{"formula": "BrClH2O2PbSr", "sg": "P3m1", "case": "ε_[11-20] = +0.8%, uniaxial", "xc": "MS1", "mh* (harmonic average over directions) [mₑ]": 1.830, "E_strained − E_unstrained [meV atom⁻¹]": 0.115, "uniaxial stress (tension positive) [GPa]": 0.336}
{"formula": "manganese monosulfide (MnS)", "sg": "P42/mnm", "case": "at 5 GPa", "xc": "HSE06", "max. atomic spin moment ms [Bohr magnetons]": 4.126, "experimental value": "MnS (α, Fm-3m) at ambient pressure: ordered moment 5 μB (for Mn, low temperature, neutron diffraction)"}
{"formula": "LiLa2NbO6", "sg": "P21/c", "case": "+1% uniaxial strain along [001]", "xc": "r2SCAN", "V/N [Å³/atom]": 12.9}
{"formula": "CMn2Si2Ta2", "sg": "I4/mmm", "xc": "HSEsol", "remark": "doubtful", "C44 [GPa]": 83.05, "Voigt-Reuss-Hill Poisson ratio ν_VRH": 0.252, "longitudinal sound speed in the polycrystalline material [km s⁻¹]": 6.333, "transverse elastic wave velocity in the polycrystal [km s⁻¹]": 3.648, "θD from elastic constants [K]": 518.9}